First-principles data

When Li2Fe3O4(AsO4) in Imm2 is calculated with r2SCAN+U, the net magnetization is 0.4 μ_B/atom.
We ran r2SCAN+U on the magnesium cobalt oxide Mg5CoO6 in C2/m and found that its net magnetization is 0.0 μ_B/atom.
When Li2AlCrS4 in R-3m is calculated with PBE, the net magnetization is 0.0 μ_B/atom.
We ran r2SCANh on M-type lutetium tantalate and found that its net magnetization is 0.0 μ_B/atom.